| Compound | Space group | Case | Theory | Remark | Result |
|---|---|---|---|---|---|
| GdY3Ga4O12 | Pm | - | hybrid DFT (HSE06) | - | magnetic moment 0.3 μB per atom |
| tetragonal Zr2NiGa | P4/mmm | - | PBEsol+DMFT | - | largest lasting moment of a d shell in the paramagnet 0.119 μB; largest instantaneous moment of a d shell 1.039 μB; mass enhancement of the quasiparticles 1.126 |
| rhombohedral Mg4Pt2Ag | R-3m | - | rev-vdW-DF2 | - | density of states within about 0.2 eV of the Fermi level 0.351 states/eV per atom |
| trigonal PbAs | P-3m1 | - | vdW-DF-cx | doubtful: it includes the strain energy of another functional's geometry | formation energy 0.2 eV per atom |
| tetragonal CoNiIn6 | P4/mmm | - | hybrid DFT (HSE06) | - | computed band gap 0.0 eV |
| K2YAsO4 | P2/m | - | hybrid DFT (HSE06) | - | computed band gap 2.5 eV |
| trigonal In3Al3P2As4 | P3m1 | +1.5% isotropic strain within the (0001) plane | hybrid DFT (HSE06) | - | lattice constant a 4.170 Å; lattice constant c 20.07 Å; density 4.322 g/cm³; mean distance to the nearest neighbour 2.491 Å; shortest distance from In to its first shell of neighbours 2.563 Å; longest distance from In to its first shell of neighbours 2.642 Å |
| tetragonal Au5Ni2 | I4/mmm | at 2 GPa | DFT (r2SCAN) | - | magnetic moment 0.2 μB per atom |
| tetragonal MgAl3 | I4/mmm | in the unit cell of VAl3 | DFT (r2SCAN) | - | elastic Debye temperature 660.6 K |
| MgZn5S4Se2 | P3m1 | at 1 GPa | r²SCAN+D4 | - | computed band gap 2.2 eV |
| C10H8N2S2 | P21/c | at 1 GPa | HSE06+D3 | - | longest distance from S to its first shell of neighbours 1.737 Å; change in volume -7.257 % |
| Cd4Pd2GaAl | P-6m2 | +2.4% biaxial strain in the (0001) plane | DFT (r2SCAN) | - | volume 19 Å³ per atom |